Simulation summary

compound	space group	functional	N(E) within ~0.2 eV of EF [states/eV per atom]	VRH shear modulus G [GPa]	modulus of elasticity (Hill average) [GPa]	second-order elastic constant C11 [GPa]	second-order elastic constant C12 [GPa]	second-order elastic constant C44 [GPa]
W₃Sn	Pm-3n	hybrid DFT (HSE06)	0.434	127.8	331.0	507.8	149.1	101.6